{"formula": "MgIn₂GeN₄", "sg": "I-42m", "xc": "PBEsol", "C13 [GPa]": 122.9, "C33 [GPa]": 175.7, "C44 [GPa]": 101.3, "Poisson's ratio (Voigt–Reuss–Hill average)": 0.302, "polycrystalline longitudinal sound velocity [km/s]": 6.284, "S-wave velocity of the polycrystalline material [km/s]": 3.346}
{"formula": "KLiCu2Br4", "sg": "I222", "xc": "PET-OMat-S (machine-learned potential)", "E_form [eV atom⁻¹]": -1.07}
{"formula": "Ga₃AlAsSb₃", "sg": "Cm", "xc": "LDA", "calculated E_g [eV]": 0.00}
{"formula": "BaMgAsBr", "sg": "P4/nmm", "xc": "PBEsol", "bulk elastic modulus [GPa]": 34}
{"formula": "NbRh₃Al₂", "sg": "P4/mmm", "xc": "WC", "remark": "doubtful: it includes the strain energy of another functional's geometry", "E_form [eV atom⁻¹]": -0.90}
{"formula": "AlPS₃Se", "sg": "P1", "case": "under biaxial strain of +1.6% in the (001) plane", "xc": "WC", "calculated smallest valence-to-conduction band gap at the same k-point [eV]": 1.971}
{"formula": "In₃AlAs₂Sb₂", "sg": "Pmm2", "case": "under uniaxial strain of +3% in the [010] direction", "xc": "LDA", "E_strained − E_unstrained [meV per atom]": 5.627, "uniaxial normal stress (compression negative) [GPa]": 2.046}
{"formula": "HgZnCdSe₃", "sg": "Cc", "case": "under uniaxial strain of -2% in the [010] direction", "xc": "HSE06", "remark": "without LO-TO splitting", "ω_max(Γ) [cm⁻¹]": 208}
{"formula": "Hf₃Ti₆CN₂", "sg": "C2/m", "xc": "HSE03", "calculated E_g [eV]": 0.00}
{"formula": "CdMg3ZnSTe4", "sg": "Cm", "xc": "HSE06", "E_form [eV atom⁻¹]": -0.92}
{"formula": "SrMgZrPt₂", "sg": "I-4m2", "case": "keeping the SrMgTiPt₂ lattice", "xc": "optB86b-vdW", "calculated E_g [eV]": 0.00}
{"formula": "CoNiGe₄", "sg": "R-3m", "xc": "MACE-MPA-0 (machine-learned potential)", "G_VRH [GPa]": 40.85, "Hill Young's modulus E_H [GPa]": 110.4, "C11 [GPa]": 175.3, "C12 [GPa]": 96.82, "C13 [GPa]": 98.20, "C33 [GPa]": 179.5}